Calculated properties

| crystal | space group | case | theory | remark | result |
|---|---|---|---|---|---|
| a shorted capacitor of wurtzite Al0.67Sc0.33N (0001) on Mo(110) and under W(110) | - | 8 cation planes thick, ordered alloy with zigzag chains of the rarer cation, bcc Mo and bcc W strained to fit the film, abrupt single-domain model, polarized toward the top interface | RPBE on r²SCAN+rVV10 geometries | the same calculation in HSE06 missed its lab check | φBn at the interface where P points from the electrode into the film 0.95 eV; electron Schottky barrier height with polarization pointing toward the interface 1.35 eV; hole SBH at the interface on the tail side of the polarization vector 2.06 eV; hole barrier Φh at the interface with positive bound polarization charge 1.67 eV |
| LiF (100) | - | ligand transfer F* + CH3OH → OCH3* + HF, which hands OCH3 to a top Li atom (originally bonded to 5 F), surface area of 1.18 nm² per cell | r²SCAN+rVV10 | not checked against measurements | pre-reaction adsorption energy, negative for a bound state -0.44 eV; reaction energy from the separated reactants to the separated products 1.02 eV; energy of reaction from the isolated reactants to the adsorbed products, without desorption 0.53 eV; desorption energy of the product molecule 0.49 eV |
| 3C-SiC | F-43m | Ni on C's site, charge +2, Ni relaxed off the site, like an interstitial beside a vacancy | HSE06 (partly with r²SCAN force constants) + T-matrix | not checked against measurements; the defect's scattering is probably a little low; a charged defect's resonance can depend on the cell's size; from a small supercell, whose images affect the defect strongly | lowest resonance frequency in phonon scattering from the phase shifts, including broad resonances 3.8 THz |
| (101) surface of α-cristobalite SiO2 with 4.9 Q³ silanols per nm² | - | reaction O-GaMe2* + AcOH → O-GaMe(OAc)* + CH4 (co-reactant's ligand exchange; following O-H* + GaMe3 → O-GaMe2* + CH4; the grafted Ga is bonded to one O and one OH of the surface), in-plane supercell area of 1.63 nm² | r²SCAN+rVV10 | - | newly formed Ga–O bond distance in the final state 2.08 angstrom |
| amorphous ternary oxide containing indium and zinc in a mole ratio of 1 to 2 | - | O atom (bonded to 2 In and 2 Zn; 2.92 Å from the defect) at interstitial H (charge +1; as a hydroxyl; nearest metals Zn at 2.4 Å, Zn at 2.4 Å, Zn at 2.5 Å, Zn at 2.6 Å and In at 2.6 Å) | r2SCAN | not checked against measurements; a learned potential made the glass; without the cell's charged background, about 0.2 eV higher per unit of positive charge; with the core hole its sign may differ | initial-state O 1s binding energy relative to the average for oxygen in the defect-free film 0.38 eV; initial-state ΔBE(O 1s) vs. the same atom without the defect 0.06 eV |
| β-Si3N4(0001) with 6.0 NH2 and 6.0 NH per nm² | - | reaction N-AlEt2* + N2H4 → N-AlEt(NHNH2)* + C2H6 (co-reactant's ligand exchange; following N-H* + AlEt3 → N-AlEt2* + C2H6; the grafted Al is bonded to one N and two NH2 of the surface), 1.50 nm² cell | r²SCAN+rVV10 | - | ZPE correction to the activation energy relative to the adsorbed state -0.07 eV; ZPE(TS) − ZPE(separated reactants) -0.06 eV; zero-point vibrational energy (ZPVE) correction to the adsorption energy prior to reaction 0.02 eV; zero-point contribution to the reaction energy, with reactants and products each at infinite separation 0.00 eV |
| surface-bound SiIOCH3 on (210)-oriented HfSi (silicon termination, axial lengths b < c < a) | - | - | rev-vdW-DF2 | - | total net Bader charge summed over the adsorbate atoms -0.64 e; ΔWF on adsorption, 1.07 nm² per adsorbate -0.37 eV; highest harmonic wavenumber of the adsorbate 3032 cm⁻¹ |
| gas-phase dissociative electron attachment e⁻ + LaH(OiPr)2 → La(OiPr)2⁻ + H | - | - | PBE0-D3(BJ)//ωB97X-D3(BJ) | not checked against measurements | thermochemical reaction threshold ΔE(0 K) 2.06 eV |